| Crystal | System | Functional | Remark | 0/-2 transition level above the VBM of bixbyite In$_{2}$O$_{3}$ [eV] |
|---|---|---|---|---|
| interstitially incorporated O close to where an amorphous Al$_{2}$O$_{3}$ film meets bixbyite-phase In$_{2}$O$_{3}$(001) | 0.0 Å into the amorphous Al2O3 from interface 2, bonded to 2 Al + 1 O at charge +2, bonded to 4 In at charge -2 | r2SCAN meta-GGA | one site in one model; one charge is only metastable; the defect moves or rebonds away from this site; the same calculation in HSE06 missed its lab check | 1.80 |